Computed values

With revPBE, we obtain for body-centered cubic Sr an incompressibility of 18 GPa. Experiment gives Sr (fcc, Fm-3m) a bulk modulus of 12 GPa. Calculations on rock salt LiCl [No. 225] with DFT-LDA yield an incompressibility of 43 GPa. When LiCl (Fm-3m) is measured, the bulk modulus is 29.8 GPa. Calculations on GaAlSbBi [No. 160] with MACE-MPA-0 (machine-learned potential) yield an incompressibility of 50 GPa. With RPBE, we obtain for ordered AlAs$_{0.25}$P$_{0.75}$ [No. 215] an incompressibility of 75 GPa. Calculations on Hf$_{2}$VC$_{3}$ [No. 12] with PET-OMat-S (machine-learned potential) yield an incompressibility of 244 GPa. Calculations on MgCd$_{2}$PAs [No. 156] with GGA-PBEsol yield an incompressibility of 63 GPa. With GGA-PBEsol, we obtain for AlVC$_{2}$ [No. 186] an incompressibility of 166 GPa. Calculations on Mn$_{3}$ZnF$_{8}$ [No. 10] with SevenNet-0 (machine-learned potential) yield an incompressibility of 82 GPa. Calculations on Co$_{2}$IrAl$_{3}$ [No. 164] with GGA-PBEsol yield an incompressibility of 210 GPa. With GGA-PBE, we obtain for TaWCN [Pmm2] an incompressibility of 359 GPa. With SevenNet-l3i5 (machine-learned potential), we obtain for ordered Hg$_{0.125}$Zn$_{0.875}$S [No. 6] an incompressibility of 65 GPa. Calculations on Ba$_{2}$SbVO$_{6}$ [No. 6] with PET-OMat-S (machine-learned potential) (remark: doubtful: it relaxed to a cell whose proportions differ from the given one's by over 8%) yield an incompressibility of 64 GPa. Calculations on RbKS3 [Cmc21] with MACE-MPA-0+D3(BJ) (machine-learned potential) yield an incompressibility of 20 GPa. Calculations on HfTaC$_{2}$ [No. 123] with PET-MAD-S 1.6 (machine-learned potential) yield an incompressibility of 241 GPa. With MACE-MPA-0 (machine-learned potential), we obtain for ordered Sn$_{0.25}$Ge$_{0.5625}$Si$_{0.1875}$ [No. 156] an incompressibility of 64 GPa. Calculations on ilmenite-type NaNbO$_{3}$ with GGA-PBE yield an incompressibility of 77 GPa. As measured, NaNbO3 (Pbcm) has a bulk modulus of 157.5 GPa (298 K).